{"formula": "Pb₂RuO₆", "sg": "No. 136", "xc": "r2SCAN meta-GGA", "shear modulus G [GPa]": 63, "elastic modulus [GPa]": 167}
{"formula": "L12 TaRh₃", "xc": "r2SCAN meta-GGA", "shear modulus G [GPa]": 165, "elastic modulus [GPa]": 416}
{"formula": "Sc₃CO₂", "sg": "No. 63", "xc": "r2SCAN meta-GGA", "shear modulus G [GPa]": 104, "elastic modulus [GPa]": 258}
{"formula": "ReCo₈", "sg": "No. 139", "xc": "r2SCAN meta-GGA", "shear modulus G [GPa]": 95, "elastic modulus [GPa]": 249}
{"formula": "InHf₄N₃", "sg": "No. 194", "xc": "r2SCAN meta-GGA", "shear modulus G [GPa]": 122, "elastic modulus [GPa]": 304}
{"formula": "ScCu₂₄Al₇", "sg": "No. 221", "xc": "r2SCAN meta-GGA", "shear modulus G [GPa]": 40, "elastic modulus [GPa]": 109}
{"formula": "MnSi2O6", "sg": "P-1", "xc": "r2SCAN+U+rVV10", "shear modulus G [GPa]": 40, "elastic modulus [GPa]": 94}
{"formula": "Lu₃Sc₂Ga₃O₁₂ garnet", "xc": "r2SCAN meta-GGA", "shear modulus G [GPa]": 81, "elastic modulus [GPa]": 211}
{"formula": "Hf3Cd2N2", "sg": "R-3m", "xc": "r2SCAN meta-GGA", "shear modulus G [GPa]": 70, "elastic modulus [GPa]": 179}
{"formula": "TbPt₃H", "sg": "No. 160", "xc": "r2SCAN meta-GGA", "shear modulus G [GPa]": 68, "elastic modulus [GPa]": 182}
{"formula": "NbCoSi", "sg": "Pnma", "xc": "DFT (PBEsol)", "shear modulus G [GPa]": 136, "elastic modulus [GPa]": 342}
{"formula": "CsCuMo₃O₁₀", "sg": "No. 62", "xc": "r2SCAN+U", "shear modulus G [GPa]": 18, "elastic modulus [GPa]": 49}
{"formula": "HfPd₂", "sg": "No. 139", "xc": "r2SCAN meta-GGA", "shear modulus G [GPa]": 44, "elastic modulus [GPa]": 121}
{"formula": "TiMnCo2Sb2", "sg": "I-42d", "xc": "r2SCAN meta-GGA", "shear modulus G [GPa]": 68, "elastic modulus [GPa]": 174}
{"formula": "RbAgZrSeS2", "sg": "P21/m", "xc": "r2SCAN meta-GGA", "shear modulus G [GPa]": 19, "elastic modulus [GPa]": 48}
{"formula": "Mn₃WO₆", "sg": "No. 148", "xc": "r2SCAN meta-GGA", "shear modulus G [GPa]": 47, "elastic modulus [GPa]": 127}